DFT results

When the Zn-Li pair (Zn(Ga)–Li(Zn)) in InGaZnO4 [P2/m] (Ga and Zn ordered in rows, charge +1, spin 3/2, about C1 symmetry, nucleus: In with 6 O at 2.15 to 2.24 Å, 4.45 Å from the atom with the most spin) is calculated with HSE06 hybrid DFT (remark: the isotropic part lacks core polarization), the principal ¹¹⁵In hyperfine coupling constant of smallest magnitude is -16.4 MHz, the A(¹¹⁵In) principal value (second largest in magnitude) is -16.9 MHz and the A(¹¹⁵In) principal value (largest in magnitude) is -17.5 MHz.

When the N-Ga pair (N(O)–Ga(In)) in bixbyite In2O3 (charge 0, spin 1/2, on the In site with 6 O at a mean 2.19 Å, about C1 symmetry, nucleus: In with 5 O at 2.15 to 2.23 Å and 1 N at 2.18 Å, 2.18 Å from the atom with the most spin) is calculated with HSE06 hybrid DFT (remark: the isotropic part lacks core polarization), the principal ¹¹⁵In hyperfine coupling constant of smallest magnitude is -183 MHz, the A(¹¹⁵In) principal value (second largest in magnitude) is -184 MHz and the A(¹¹⁵In) principal value (largest in magnitude) is -190 MHz.

When the P-P pair (P(In)–P(In)) in InP (charge -1, spin 1/2, about C1 symmetry, nucleus: In with 4 P at 2.54 to 2.66 Å, 4.39 Å from the atom with the most spin) is calculated with HSE06 hybrid DFT (remark: this charge is never the stable one; the isotropic part lacks core polarization), the principal ¹¹⁵In hyperfine coupling constant of smallest magnitude is 264 MHz, the A(¹¹⁵In) principal value (second largest in magnitude) is 271 MHz and the A(¹¹⁵In) principal value (largest in magnitude) is 293 MHz.